Computed values

Within DFT (r2SCAN), CaPbSeS (space group P4mm) is found to have a Debye temperature from elastic constants of 267.1 K.
Within DD-PBE0, LaFCl2 (space group R3m) (at 8 GPa) is found to have a calculated lowest direct bandgap of 7.136 eV.
Al5Pt2Ti (space group I4/mmm) was studied in HSE12, where its lowest ω_opt(Γ) (< 0 if imaginary) equals 85.21 1/cm.
Within GFN1-xTB (tight binding), PbGe2Si5 (space group Pmm2) (ε_[001] = +2.4%, uniaxial) is found to have an average volume per atom of 25 A^3/atom.
C6H13ClN2 (space group Cmc2_1) was studied in HSE06+D3(BJ), where its calculated energy band gap equals 6.2 eV.
LiTiPt6 (space group P4/mmm) was studied in PET-OMat-S (machine-learned potential), where its bulk modulus B equals 200 GPa.
Within DFT (LDA), C6H15Cl3CuN2O (space group Pna2_1) (remark: doubtful: the run may have ended in a false, metastable or unconverged electronic or spin state) is found to have a maximum spin magnetic moment on a single atom of 0.000 μ_B.
calcium ferrite-type Al2CaO4 (at 8 gigapascals) was studied in hybrid DFT (HSE06), where its electron effective mass equals 0.79 m₀.
Within MACE-MPA-0 (machine-learned potential), RuSi2 (space group P4/mmm) is found to have a bulk modulus B of 202 GPa.
SrSe2 (space group C2/c) was studied in DFT (r2SCAN), where its formation energy equals -1.5 eV atom⁻¹.
Within hybrid DFT (HSE06), Nb2Ni (space group Fmmm) (on the lattice of Nb2Pd) is found to have a calculated energy band gap of 0.0 eV.
C4H4Cl2 (space group P-1) (at 6 gigapascals) was studied in sX-LDA, where its calculated lowest direct bandgap equals 2.473 eV.
Within DFT-PBEsol, Ni2TiHfSi2 (space group Amm2) ((001) in-plane biaxial strain of -1.5%) is found to have an average volume per atom of 14 A^3/atom.
AsSeCl (space group P2_1/m) was studied in MACE-MPA-0+D3(BJ) (machine-learned potential), where its average volume per atom equals 25 A^3/atom.
Al3NP2 (space group P3m1) was studied in B3LYP, where its calculated lowest direct bandgap equals 1.547 eV.
Nb2CrFe3 (space group P63/mmc) was studied in rMGGAC (remark: doubtful), where its DOS within ~0.4 eV of EF equals 0.885 states/eV per atom, its DOS spin polarization near EF equals 0.35 % and its maximum spin magnetic moment on a single atom equals 2.379 μ_B.
Within HSE06+D3(BJ), SrBi2O4 (space group C2/m) is found to have a calculated energy band gap of 3.7 eV.
GaHgC4N4S4 (space group I-4) was studied in DFT (r2SCAN), where its DOS within ~0.4 eV of EF equals 0.195 states/eV per atom.
Within DFT-PBEsol, Cs5HF4 (space group C2/m) is found to have a calculated energy band gap of 3.4 eV.
Within DFT (LDA), SbSeI (space group Pnma) (under biaxial strain of +2.25% in the (001) plane, other dimensions fixed) is found to have a calculated lowest direct bandgap of 1.252 eV.
TlAlPAs (space group I41md) was studied in DFT-PBEsol, where its average volume per atom equals 20 A^3/atom.
PtHfS4 (space group P-3m1) was studied in rev-vdW-DF2, where its calculated energy band gap equals 0.6 eV.
Within rVV10, CuMg2 (space group Fm-3m) is found to have a DOS within ~0.2 eV of EF of 0.462 states/eV per atom and a mean magnitude of the group velocity on the Fermi surface of 9.535 10⁵ m/s.
Ba4IrO6 (space group R-3c) was studied in hybrid DFT (HSE06), where its total magnetic moment per atom equals 0.1 μB per atom.